Within r²SCAN+rVV10, C6H10Cu2N20 [P21/c, no. 14] is found to have a total magnetic moment per atom of 0.00 μB/atom. AcIrZn intermetallic [P63/mmc, no. 194] was studied in r²SCAN, where its mean net atomic charge of Ac from Bader analysis equals 1.68 e, its mean net atomic charge of Ir from Bader analysis equals -1.65 e and its mean net atomic charge of Zn from Bader analysis equals -0.04 e.